formula, space group, case, theory, electron effective mass m* [m0]
SbSeCl, P21/m, "sheet, 2 layers", rVV10, 0.25